Calculated properties

amorphous In-Ga oxide (In:Ga = 2:1), O atom (neighbours Ga at 1.88 Å (which has 5 O), Ga at 1.91 Å (5 O), In at 2.20 Å (6 O), In at 2.46 Å (6 O)), defect-free, quenched sample 7; HSE06 ΔSCF on r²SCAN geometries (remark: not checked against measurements; a learned potential made the glass); ΔE<sub>B</sub>(O 1s) with respect to the pristine-film O average -0.19 eV
Si(001)–SiO<sub>2</sub> interface subjected to a biaxial compression of 1.5%, O atom (bonded to 2 Si at 1.62 to 1.66 Å with an angle of 130°; 3.3 Å from the defect's centre; 0.8 Å into the amorphous SiO2 from the interface) at a Si dangling bond (backed by three Si) (charge 0; spin moment 1 μB; 0.9 Å into the Si from the interface) in a stack; r²SCAN ΔSCF on HSE06 geometries (remark: atoms' shifts narrowly missed their lab check; one small model of the interface; the mean of any spin-split line); O 1s core-level shift with respect to the mean binding energy in the interior of a-SiO<sub>2</sub> without the defect -1.16 eV
sandwich of non-crystalline SiO<sub>2</sub> between tungsten (110) slabs enriched in oxygen by 1.8 atoms per nm², added O atom (bonded to 6 W at 1.96 to 2.68 Å; 3.6 Å into the electrode from the electrode's outer plane) at interstitial O (3.6 Å into the electrode from the electrode's outer plane) in a stack; LAK ΔSCF on r²SCAN geometries (remark: atoms' shifts narrowly missed their lab check; one small model of the interface; the stack has a lower, rebuilt form; the shift's zero is unsure by a few tenths of an eV; includes this model's interface dipole); O 1s XPS chemical shift from the mean binding energy 3–5.5 Å from the metal electrode in defect-free amorphous SiO<sub>2</sub> -0.82 eV
a-ZrO<sub>2</sub>/a-Al<sub>2</sub>O<sub>3</sub> stack, O atom (bonded to 2 Al at 1.72 to 1.76 Å with an angle of 139°; 5.2 Å from the defect's centre; 5.5 Å into the amorphous Al2O3 from the interface) at an O vacancy (charge 0; 3.0 Å into the amorphous Al2O3 from the interface) in a stack; PBEsol ΔSCF on HSE06 geometries (remark: atoms' shifts narrowly missed their lab check; one small model of the interface; includes this model's interface dipole); O 1s core-level shift with respect to the mean binding energy in the interior of a-ZrO<sub>2</sub> without the defect 0.31 eV; O 1s binding energy shift due to initial-state effects, relative to the line averaged over the interior of the amorphous ZrO<sub>2</sub> before the defect is introduced -0.78 eV; O 1s CLS, screening part (ref. mean line inside defect-free a-ZrO<sub>2</sub>) 1.09 eV
hexagonal lanthana, complex formed by a hafnium dopant on a lanthanum site and interstitial oxygen, charge -1, atom: O with 1 Hf at 1.95 Å, 1 O at 2.42 Å and 3 La at 2.52 to 2.53 Å, part of the defect; HSE06 ΔSCF on r²SCAN geometries (remark: such values missed their lab check); O 1s core-level binding energy shift relative to the average over O sites in the perfect crystal -0.46 eV
a-Hf<sub>0.5</sub>Zr<sub>0.5</sub>O<sub>2</sub>/a-SiO<sub>2</sub> stack, O atom (bonded to 1 H at 0.97 Å and 3 Zr at 2.23 to 2.36 Å; bonded to the added H; 5.4 Å into the amorphous Hf0.5Zr0.5O2 from the interface) at interstitial H (charge +2; spin moment 1 μB; 5.0 Å into the amorphous Hf0.5Zr0.5O2 from the interface) in a stack; HSE06 ΔSCF (remark: atoms' shifts narrowly missed their lab check; one small model of the interface; the mean of any spin-split line); change in the same atom's O 1s binding energy on introducing the defect 2.56 eV
amorphous Al2O3 on amorphous InGaZnO4, O atom (bonded to 3 Al at 1.77 to 1.82 Å; 1.4 Å into the amorphous Al2O3 from the interface) in a stack; HSE06 ΔSCF (remark: atoms' shifts narrowly missed their lab check; one small model of the interface); O 1s chemical shift from the average binding energy in the bulk-like region of the amorphous Al<sub>2</sub>O<sub>3</sub> 0.78 eV
baddeleyite-type hafnia, complex formed by a niobium dopant on a hafnium site and interstitial oxygen, charge -1, atom: O with 1 Nb at 2.00 Å, 2 Hf at 2.17 to 2.23 Å and 5 O at 2.28 to 2.57 Å, part of the defect; PBEsol ΔSCF on r²SCAN geometries (remark: such values missed their lab check); O 1s core-level binding energy shift relative to the average over O sites in the perfect crystal -0.91 eV
a-HfO<sub>2</sub>/a-In<sub>2</sub>O<sub>3</sub> stack, O atom (bonded to 1 Al at 1.82 Å and 2 In at 2.09 to 2.28 Å; bonded to the added Al; 3.2 Å into the amorphous In2O3 from the interface) at Al on In's site with added H (charge +3; 4.1 Å into the amorphous In2O3 from the interface) in a stack; PBEsol ΔSCF on HSE06 geometries (remark: atoms' shifts narrowly missed their lab check; one small model of the interface; includes a wider rearrangement of the stack); change in the same atom's O 1s binding energy on introducing the defect 0.91 eV; O 1s binding-energy shift excluding final-state screening, vs. the same atom with no defect 0.59 eV; ΔE<sub>B</sub>^final(O 1s), screening term only, vs. the same atom without the defect 0.32 eV
amorphous SiO2 between Ru(0001) electrodes with 1.1 more O per nm², O atom (bonded to 1 Nb at 1.80 Å and 1 Ru at 2.05 Å with an angle of 98°; bonded to the added Nb; 2.1 Å into the amorphous SiO2 from the electrode's outer plane) at Nb on Si's site (2.5 Å into the amorphous SiO2 from the electrode's outer plane) in a stack; LAK ΔSCF on r²SCAN geometries (remark: atoms' shifts narrowly missed their lab check; one small model of the interface); change in the same atom's O 1s binding energy on introducing the defect 0.46 eV
α-cristobalite SiO<sub>2</sub> (101) with silanol number α<sub>OH</sub> = 4.9 nm⁻² (single silanols), O atom (in C6H16O4V; bonded to C and V; accepting an H bond from O; one of 2 alike) of the adsorbed product of the step O-VO(OiPr)2* + H2O → O-V(OH)2(OiPr)2* (earlier: VO(OiPr)3 binds at O-H and loses OiPr as iPrOH), coverage = 0.61/nm2; r²SCAN ΔSCF on r²SCAN+rVV10 geometries (remark: not checked against measurements; the product may have lower forms); core-level O 1s binding-energy shift (relative to O bonded to C and V in gaseous VO(OiPr)3) 0.55 eV; initial-state part of the O 1s shift (relative to O bonded to C and V in gaseous VO(OiPr)3) 1.40 eV; final-state (screening) part of the O 1s shift (relative to O bonded to C and V in gaseous VO(OiPr)3) -0.85 eV
bare Si0.5Ge0.5(100), with buckled dimers (p(2×2)), O atom (bonded to C) of intact adsorbed CO2, coverage 0.82 per nm²; r²SCAN ΔSCF on r²SCAN+rVV10 geometries (remark: not checked against measurements; one random arrangement of the alloy; less sure, as electrons probably drifted into a level that the hole pulls down); O 1s binding energy shift relative to O bonded to C in gas-phase CO<sub>2</sub> -5.37 eV; O 1s BE shift due to final-state effects, referenced to O bound to C in CO<sub>2</sub> vapor -3.42 eV